## calcium hafnium zirconium nitride Ca3Hf2ZrN6 (space group C2/m)
r²SCAN results
atomic volume: 13 Å³ per atom